DFT results

| Compound | Symmetry | System | Method | Remark | Magnetic moment per atom [Bohr magnetons per atom] |
|---|---|---|---|---|---|
| (10-10)-oriented trigonal NiAgCu4 surface | P-3m1, No. 164 | 9.0 Å film | DFT (PBEsol) | - | 0.00 |
| Co2BiO6 | P-31m | (11-20) surface, 9.7 Å film | DFT (PBEsol) | - | 0.25 |
| (11-20)-oriented rhombohedral Ru3Rh3Co surface | R3m, No. 160 | 5.3 Å film | SOGGA | - | 0.40 |
| (100)-oriented monoclinic Fe5Ga surface | C2/m, No. 12 | 6.9 Å film | HSE06 hybrid DFT | - | 2.45 |
| monoclinic GdCuAl4Ge2 | C2/m, No. 12 | - | DFT (PBEsol) | - | 0.87 |
| MgMnPd6 | I4mm | (100) surface, 5.8 Å film | r2SCAN meta-GGA | - | 0.65 |
| V2Pt3Se5Te5 | Cm | sheet, 2 layers | HISS | - | 0.13 |
| cubic CrCo3 | Pm-3m, No. 221 | - | rev-vdW-DF2 | - | 0.01 |
| (010)-oriented monoclinic Cs2K2OsO4 surface | C2/m, No. 12 | 12.8 Å film | r²SCAN+D3(BJ) | - | 0.22 |
| FeCr2Se4 | C2/m | (010) surface, 3.6 Å film | DFT (PBEsol) | - | 0.72 |
| (11-20)-oriented trigonal RhCoNiAl3 surface | P3m1, No. 156 | 6.1 Å film | DFT (PBEsol) | - | 0.00 |
| rhombohedral LiFeHfTiO6 | R3, No. 146 | - | WC | - | 0.50 |
| monoclinic MnSbTe | P2_1/c, No. 14 | - | BEEF-vdW | - | 0.48 |
| orthorhombic TiCu2Ag6 | Immm, No. 71 | - | r2SCAN meta-GGA | - | 0.20 |
| (311)-oriented γ′-Ni3Al surface | Pm-3m, No. 221 | 6.4 Å film | DFT-LDA | - | 0.14 |
| orthorhombic MnCr2TeO8 | Cmmm, No. 65 | - | r²SCAN+rVV10 | not the ground state | 0.75 |
| rhombohedral AgCo4MnTe2Se6 | R3m, No. 160 | - | DFT (PBEsol) | - | 0.28 |
| monoclinic Co5NiB2 | C2, No. 5 | - | HSE06 hybrid DFT | - | 1.12 |
| cubic double perovskite Ba2HoTaO6 | - | - | HSE06 hybrid DFT | - | 0.40 |
| monoclinic Fe2Co3Ni2 | C2/m, No. 12 | - | r2SCAN meta-GGA | - | 1.78 |
| rhombohedral NiRhF6 | R-3, No. 148 | - | HSE06 hybrid DFT | - | 0.38 |
| tetragonal UNCl | P4/nmm, No. 129 | - | r2SCAN meta-GGA | - | 0.67 |
| Sr2NiO3Cl | - | (100)-cut slab, about 8 Å thick, with V for the outermost Ni | DFT (PBEsol) | - | 0.21 |
| (010)-oriented monoclinic PbCuF4 surface | C2/m, No. 12 | 11.5 Å film | DFT (PBEsol) | - | 0.17 |